Computed values

We ran TASK on a neutral Se vacancy in a sheet of VSe2H (48-atom cell) and found that its electron affinity is 4.63 eV.
We ran r2SCAN on a neutral Ni antisite on the Mn site (14-fold site) in Mn$_4$Co$_5$Ni in P4/mmm, #123 (supercell size: 40 atoms) and found that its density of states within about 0.4 eV of the Fermi level is 0.843 states/eV per atom, its spin polarisation near the Fermi level is -0.12 %, its net spin moment of the cell is 80.74 μB and its largest spin moment on one atom is 3.321 μB.
We ran HSE06 on Cd$_6$S$_4$SeTe in R3, #146 and found that its calculated widest gap near the Fermi level is 1.705 eV and its calculated gap between filled and empty levels is 1.705 eV.
We ran PBEsol on IrRh2Co4 in C2/m and found that its lowest optical phonon at the zone centre (negative if imaginary) is 110.0 cm⁻¹.
We ran MACE-MPA-0 (machine-learned potential) on a Hf-on-Ca substitution in CaPt$_4$Si$_2$ in P4$_2$/mnm, #136 (1-in-4 replacement) and found that its substitution energy is 0.55 eV.
When a neutral Pt vacancy in Y2PtAl6Ge4 in R-3m (52-atom cell, from the pure elements) is calculated with SOGGA11 (remark: doubtful: it includes the strain energy of another functional's geometry), the formation energy is 4.68 eV.
When the neutral Al vacancy in RhCuAl$_2$ in Fm$\bar{3}$m, #225 (relative to the pure elements, supercell of 32 atoms) is calculated with r²SCAN+SOC (remark: doubtful), the formation energy is 1.83 eV.
We ran HSE06 on a RhPt$_2$Al$_3$(110) slab in P4/mmm, #123 (4.1-Å-thick slab) and found that its calculated band gap is 0.00 eV.
We ran PBEsol on an Au-on-Cu substitution in ZrNiCuAl in F$\bar{4}$3m, #216 (1-in-8 replacement) and found that its substitution energy is -0.01 eV.
We ran PBEsol on a Zr-on-Sc substitution in LaScAl$_4$ in F$\bar{4}$3m, #216 (1-in-4 replacement) and found that its density of states within about 0.4 eV of the Fermi level is 0.594 states/eV per atom.
We ran r2SCAN on Mn$_6$CN$_2$ in P$\bar{3}$1m, #162 and found that its density of states within about 0.2 eV of the Fermi level is 0.533 states/eV per atom, its spin polarisation near the Fermi level is -17.81 % and its largest spin moment on one atom is 2.538 μB.
We ran PBEsol on Y$_4$HfN$_5$ in I4/m, #87 (remark: without LO-TO splitting) and found that its highest zone-center phonon is 505 cm⁻¹.
We ran MACE-MPA-0 (machine-learned potential) on Cs$_2$CdPbO$_4$ in P2/m, #10 and found that its volume is 18.7 Å³ per atom.
When a Mg$_5$In$_6$Ga(001) slab in Immm, #71 (6.7-Å-thick slab) is calculated with MACE-MPA-0 (machine-learned potential), the surface energy is 0.49 J/m².
We ran HSE12s on a Te-on-Si substitution in Cu$_2$HgSiS$_4$ in Pmn2$_1$, #31 (1-in-4 replacement) and found that its calculated widest gap near the Fermi level is 1.620 eV and its calculated gap between filled and empty levels is 1.620 eV.
When Si$_7$GeSn$_6$ in Imm2, #44 is calculated with HSE03, the calculated gap between filled and empty levels is 0.198 eV.
When the (110) surface of WNi2Cu in P4/mmm (5.6 Å film) is calculated with r²SCAN+rVV10 (remark: doubtful: it includes the strain energy of another functional's geometry), the surface energy is 2.96 J/m².
When ZrTiMoO$_6$ in P1, #1 is calculated with r2SCAN, the largest spin moment on one atom is 0.953 μB.
When a two-dimensional structure of MnPd$_2$O$_6$ in P$\bar{3}$1m, #162 (1 layer thick) is calculated with HSE06, the electron affinity is 6.02 eV.
We ran HSE06 on a Ca$_4$In$_2$O(001) slab in I4$_1$/amd, #141 (6.8-Å-thick slab) (remark: doubtful: it includes the strain energy of another functional's geometry) and found that its surface energy is 0.73 J/m².
When a neutral Ca antisite on the Ag site (9-fold site) in Ca$_5$Ag$_3$ in Fmmm, #69 (Ag-rich limit, 32-atom supercell) is calculated with r²SCAN-L (remark: doubtful: it includes the strain energy of another functional's geometry), the formation energy is 2.43 eV.
When a Hg-on-Al substitution in Au$_5$Ag$_5$Al$_2$ in C2/m, #12 (1-in-6 replacement) is calculated with r2SCAN, the lattice constant a is 14.22 Å, the lattice constant b is 4.715 Å, the lattice constant c is 7.758 Å, the mean distance from the doped site to its 10 nearest neighbours is 2.932 Å and the change in volume per atom is 1.251 %.
When a P-on-Se substitution (3-fold site) in GeSb$_2$SeTe$_3$ in Pm, #6 (1-in-4 replacement) is calculated with r2SCAN (remark: doubtful: it includes the strain energy of another functional's geometry), the substitution energy is 1.25 eV.
When a Nb$_3$Ru$_4$Cu(100) slab in I4/mmm, #139 (4.4-Å-thick slab) is calculated with PBEsol (remark: doubtful), the density of states within about 0.2 eV of the Fermi level is 0.763 states/eV per atom.
We ran LDA on a two-dimensional structure of As$_2$S$_2$Se in P2$_1$/c, #14 (2-layer) and found that its calculated smallest direct gap is 1.603 eV.
When MoBiO$_4$ in Pnc2, #30 is calculated with r²SCAN+rVV10 (remark: doubtful: the average over energy may be far from the value at the Fermi level itself, and can even change the other way), the density of states within about 0.4 eV of the Fermi level is 0.157 states/eV per atom.
We ran HSE06 on the neutral Mg vacancy (site 1 of 3) in Mg$_3$Cd$_3$Se$_4$Te$_2$ in P1, #1 (supercell size: 24 atoms) (remark: doubtful) and found that its net spin moment of the cell is 2 μB.
As measured, undoped As2SSe2 (amorphous) has an optical gap of 1.94 eV. We ran HSE06+D3(BJ) on an I-on-Se substitution (3-fold site) in As$_2$SSe$_2$ in C2/m, #12 (1-in-12 replacement) and found that its calculated widest gap near the Fermi level is 0.357 eV, its calculated gap between filled and empty levels is 0.357 eV, its net spin moment of the cell is 0.996 μB and its largest spin moment on one atom is 0.158 μB.
We ran B1WC on Cd substituting for Al in AgAuAl2O4 in P-6m2 (1 in 8) and found that its calculated widest gap near the Fermi level is 1.479 eV and its calculated gap between filled and empty levels is 0.000 eV.
We ran r²SCAN+D3(BJ) on SnPt$_2$SSe$_5$ in P3m1, #156 and found that its lattice constant a is 3.723 Å and its lattice constant c is 16.75 Å.
When a Fe-on-Mn substitution in L21 MnCo$_2$Al (1-in-8 replacement) is calculated with r2SCAN, the substitution energy is -0.15 eV.
When HgZn2S3 in R3m is calculated with r2SCAN, the volume is 21.6 Å³ per atom.